According to transition-state theory on ωB97M-V//r2SCAN+rVV10, the reaction O-[C2H6ClSi]* + HfCl4 → O-HfCl3* + [C2H6ClSi]Cl at a full inhibitor layer of dichlorodimethylsilane (bound by SiMe2Cl2 + H* → SiC2H6Cl* + HCl; 3.3 per nm²) on OH-terminated amorphous HfO2 (6.7 OH nm⁻²) (1.19 nm² supercell, gas pressure 10 Pa) (remark: not checked against measurements; from a constrained structure, not a true saddle; one patch of a glass that a learned potential made; with estimated vibrations) has a log10 of the net rate per site in s⁻¹ at 150 °C, ignoring competing reactions of -19.8, a log10 of the net rate per site in s⁻¹ at 250 °C, ignoring competing reactions of -16.2 and a log10 of the net rate per site in s⁻¹ at 350 °C, ignoring competing reactions of -13.8.